{"compound": "Pd-doped Σ13 (431)[-111] symmetric tilt grain boundary in bcc Mo", "system": "one impurity atom per 1.01 nm²", "method": "r²SCAN", "remark": "not checked against measurements", "ΔE_seg,FS from substitutional bulk Mo, minimum-energy site on either fracture surface, negative if bound [eV]": -1.70}